Computed values

Q: What does LDA give for Ga₈P₃As₂Sb₃ (Pm, monoclinic) (under biaxial strain of -1.2% in the (100) plane)?
A: The ΔE vs. the undeformed cell is 3.438 meV atom⁻¹ and the direction-averaged in-plane stress σ_ip (positive for tension) is -1.997 GPa.

Task: estimate the PBEsol result for Al₄P₂BiSb (Pmm2, orthorhombic) (ε_[010] = -2.4%, uniaxial).
Answer: ΔE vs. the undeformed cell 4.408 meV atom⁻¹ and uniaxial stress (tension positive) -2.232 GPa

Task: estimate the MACE-MPA-0 (machine-learned potential) result for Zn₇S₄Se₃ (R3m, rhombohedral) (under biaxial strain of +1.6% in the (0001) plane).
Answer: ΔE vs. the undeformed cell 4.406 meV atom⁻¹ and direction-averaged in-plane stress σ_ip (positive for tension) 1.978 GPa

Q: What does PET-MAD-S 1.6 (machine-learned potential) give for BaHfSi₃O₉ (P-6c2, hexagonal) (+1.6% equibiaxial strain in (0001), other strain components zero)?
A: The ΔE vs. the undeformed cell is 5.202 meV atom⁻¹ and the direction-averaged in-plane stress σ_ip (positive for tension) is 3.540 GPa.

Q: What does rev-vdW-DF2 give for WCrS₂Se₂ (P3m1, trigonal) (strained +2.25% in shear between [11-20] and [0001])?
A: The ΔE vs. the undeformed cell is 0.479 meV atom⁻¹ and the σ_shear is 0.352 GPa.

Q: What does SevenNet-l3i5+D3(BJ) (machine-learned potential) give for Cu2InAlO4 (Imm2) (-2% biaxial strain in the (100) plane)?
A: The ΔE vs. the undeformed cell is 11.44 meV atom⁻¹ and the direction-averaged in-plane stress σ_ip (positive for tension) is -7.868 GPa.

Q: What does vdW-DF-cx give for AuCu₃Sn₄ (P2/m, monoclinic) (ε_[100] = +3%, uniaxial)?
A: The ΔE vs. the undeformed cell is 6.093 meV atom⁻¹ and the uniaxial stress (tension positive) is 3.218 GPa.

Q: What does PET-OMat-S+D3(BJ) (machine-learned potential) give for HgZnTe₂ (R3m, rhombohedral) (+2% equibiaxial strain in (11-20), other strain components zero)?
A: The ΔE vs. the undeformed cell is 7.651 meV atom⁻¹ and the direction-averaged in-plane stress σ_ip (positive for tension) is 1.839 GPa.

Task: estimate the r2SCAN result for ZnN₄H₈Br₂ (C2/m, monoclinic) (+2% equibiaxial strain in (001), other strain components zero).
Answer: ΔE vs. the undeformed cell 0.915 meV atom⁻¹ and direction-averaged in-plane stress σ_ip (positive for tension) 0.961 GPa

Q: What does GFN1-xTB (tight binding) give for Ti₂CN (P3m1, trigonal) (ε_[0001] = +2.4%, uniaxial)?
A: The ΔE vs. the undeformed cell is 5.732 meV atom⁻¹ and the uniaxial stress (tension positive) is 7.546 GPa.

Task: estimate the PET-OMat-S (machine-learned potential) result for AuCuIn₈ (C222, orthorhombic) (-4.5% equibiaxial strain in (001), other strain components zero).
Answer: ΔE vs. the undeformed cell 33.53 meV atom⁻¹ and direction-averaged in-plane stress σ_ip (positive for tension) -5.317 GPa

Q: What does EAM (force field) give for Fe₂Co₃Ni₃ (P4mm, tetragonal) (+4.5% equibiaxial strain in (110), other strain components zero)?
A: The ΔE vs. the undeformed cell is 45.24 meV atom⁻¹ and the direction-averaged in-plane stress σ_ip (positive for tension) is 12.72 GPa.

Task: estimate the PBE+D3(BJ) result for WMoS₄ (P-6m2, hexagonal) (under biaxial strain of +1.5% in the (0001) plane).
Answer: ΔE vs. the undeformed cell 6.650 meV atom⁻¹ and direction-averaged in-plane stress σ_ip (positive for tension) 4.169 GPa

Task: estimate the SevenNet-0 (machine-learned potential) result for MgCd₂Zn₃O₆ (C222, orthorhombic) (strained +3% in shear between [100] and [010]).
Answer: ΔE vs. the undeformed cell 2.039 meV atom⁻¹ and σ_shear 1.577 GPa

Q: What does PBEsol give for W₇Nb (P-4m2, tetragonal) (uniaxial [100] strain of +1.6%, laterally clamped)?
A: The ΔE vs. the undeformed cell is 6.485 meV atom⁻¹ and the uniaxial stress (tension positive) is 9.031 GPa.

Task: estimate the PET-OMat-S (machine-learned potential) result for Lu₂Si₂O₇ (C2/m, monoclinic) (ε_[100] = -1.2%, uniaxial).
Answer: ΔE vs. the undeformed cell 1.289 meV atom⁻¹ and uniaxial stress (tension positive) -2.691 GPa

Q: What does MACE-MPA-0 (machine-learned potential) give for La2YAl3O9 (P4/mmm) (-0.75% biaxial strain in the (001) plane)?
A: The ΔE vs. the undeformed cell is 1.428 meV atom⁻¹ and the direction-averaged in-plane stress σ_ip (positive for tension) is -2.848 GPa.

Task: estimate the r²SCAN+rVV10 result for LaYNb₂O₈ (C2, monoclinic) (ε_[010] = -1.5%, uniaxial).
Answer: ΔE vs. the undeformed cell 1.581 meV atom⁻¹ and uniaxial stress (tension positive) -2.613 GPa

Q: What does rev-vdW-DF2 give for Mo₂S₃Se (P3m1, trigonal) (ε_[1-100] = -3%, uniaxial)?
A: The ΔE vs. the undeformed cell is 10.78 meV atom⁻¹ and the uniaxial stress (tension positive) is -6.269 GPa.

Q: What does MACE-MPA-0 (machine-learned potential) give for AlBN₂ (P-4m2, tetragonal) (+2% equibiaxial strain in (110), other strain components zero)?
A: The ΔE vs. the undeformed cell is 10.07 meV atom⁻¹ and the direction-averaged in-plane stress σ_ip (positive for tension) is 9.590 GPa.

Task: estimate the PBEsol result for TaNb3AsP3 (Cm) (+2% biaxial strain in the (001) plane).
Answer: ΔE vs. the undeformed cell 12.40 meV atom⁻¹ and direction-averaged in-plane stress σ_ip (positive for tension) 6.281 GPa

Task: estimate the GFN1-xTB (tight binding) result for h-BN (P6₃/mmc, hexagonal) (ε_[1-100] = -1.5%, uniaxial).
Answer: ΔE vs. the undeformed cell 5.089 meV atom⁻¹ and uniaxial stress (tension positive) -11.90 GPa

Q: What does LDA give for MoC (P3m1) (+3% biaxial strain in the (0001) plane, other dimensions held) (remark: doubtful)?
A: The ΔE vs. the undeformed cell is 45.02 meV atom⁻¹.

Task: estimate the EAM (force field) result for Co₂PdNi (R-3m, rhombohedral) (-3% equibiaxial strain in (0001), other strain components zero).
Answer: ΔE vs. the undeformed cell 30.44 meV atom⁻¹ and direction-averaged in-plane stress σ_ip (positive for tension) -14.69 GPa

Q: What does PET-OMat-S (machine-learned potential) give for alpha-Si₃N₄ (+2.4% equibiaxial strain in (10-10), other strain components zero)?
A: The ΔE vs. the undeformed cell is 19.55 meV atom⁻¹ and the direction-averaged in-plane stress σ_ip (positive for tension) is 11.76 GPa.

Q: What does EAM (force field) give for Co2NiCu (Pmm2) (-2.4% biaxial strain in the (001) plane)?
A: The ΔE vs. the undeformed cell is 11.65 meV atom⁻¹ and the direction-averaged in-plane stress σ_ip (positive for tension) is -7.063 GPa.

Task: estimate the PBEsol result for Pt₂NCl (P-4m2, tetragonal) (+1.6% equibiaxial strain in (001), other strain components zero).
Answer: ΔE vs. the undeformed cell 6.299 meV atom⁻¹ and direction-averaged in-plane stress σ_ip (positive for tension) 4.278 GPa

Task: estimate the LDA result for Ca₂ScVO₆ (I4/m, tetragonal) (under biaxial strain of -1% in the (001) plane).
Answer: ΔE vs. the undeformed cell 2.224 meV atom⁻¹ and direction-averaged in-plane stress σ_ip (positive for tension) -3.318 GPa

Q: What does MACE-MPA-0+D3(BJ) (machine-learned potential) give for In2GaAlO6 (Cm) (-1% biaxial strain in the (001) plane)?
A: The ΔE vs. the undeformed cell is 1.477 meV atom⁻¹ and the direction-averaged in-plane stress σ_ip (positive for tension) is -2.053 GPa.

Q: What does PBEsol give for Cu3In2AlO6 (P-3m1) (+0.5% biaxial strain in the (10-10) plane)?
A: The ΔE vs. the undeformed cell is 0.507 meV atom⁻¹ and the direction-averaged in-plane stress σ_ip (positive for tension) is 1.492 GPa.

Task: estimate the PET-MAD-S 1.6 (machine-learned potential) result for cubic Laves phase YAl₂ (under biaxial strain of +0.5% in the (001) plane).
Answer: ΔE vs. the undeformed cell 0.532 meV atom⁻¹ and direction-averaged in-plane stress σ_ip (positive for tension) 0.855 GPa

Q: What does PBEsol give for Co₂PtNi₂ (R-3m, rhombohedral) (under biaxial strain of +0.8% in the (0001) plane) (remark: doubtful)?
A: The ΔE vs. the undeformed cell is 2.261 meV atom⁻¹.